gaseous VOCl, name: chlorooxovanadium / ωB97M-V without VV10//ωB97X-D3(BJ) (remark: not checked against measurements) / static electronic polarizability (αxx + αyy + αzz)/3: 6.85 Å^3
gaseous Ag(N2), name: (dinitrogen)silver / ωB97M-V without VV10//ωB97X-D3(BJ) (remark: not checked against measurements) / static electronic polarizability (αxx + αyy + αzz)/3: 10.6 Å^3
gaseous TaF4(NHMe), name: tetrafluoro(methylamido)tantalum / ωB97M-V without VV10//ωB97X-D3(BJ) (remark: not checked against measurements) / static electronic polarizability (αxx + αyy + αzz)/3: 9.21 Å^3
gaseous AlMe2(PH3), name: dimethyl(phosphine)aluminium / ωB97M-V without VV10//ωB97X-D3(BJ) (remark: not checked against measurements) / static electronic polarizability (αxx + αyy + αzz)/3: 16.3 Å^3
gaseous PO(OH)2, name: dihydroxooxophosphorus / ωB97M-V without VV10//ωB97X-D3(BJ) (remark: not checked against measurements) / static electronic polarizability (αxx + αyy + αzz)/3: 5.54 Å^3
gaseous Ni(OH)(acac), name: (acetylacetonato)(hydroxo)nickel / ωB97M-V without VV10//ωB97X-D3(BJ) (remark: not checked against measurements) / static electronic polarizability (αxx + αyy + αzz)/3: 15.1 Å^3
gaseous RuMeCl2, name: dichloro(methyl)ruthenium / ωB97M-V without VV10//ωB97X-D3(BJ) (remark: not checked against measurements) / static electronic polarizability (αxx + αyy + αzz)/3: 12.4 Å^3
gaseous VI4, name: vanadium tetraiodide / ωB97M-V without VV10//ωB97X-D3(BJ) (remark: not checked against measurements) / static electronic polarizability (αxx + αyy + αzz)/3: 28.1 Å^3